First-principles data

compound & space group & functional & result \\
\hline
Zr$_2$Pd$_3$Zn & P4mm & r²SCAN & B$_0$ 150 GPa \\
Ti$_5$Ru$_4$Ag & P4/mmm & r²SCAN & unscreened Drude plasma frequency ħω_p 3.55 eV; minimum unscreened plasma energy over polarizations 2.57 eV; first (lowest) plasmon energy 11.30 eV; total solar absorptance of an opaque surface 44 %; visible transmittance T$_{vis}$ at a film thickness of 10 nm 14 %; hyperbolic bandwidth 0.00 eV \\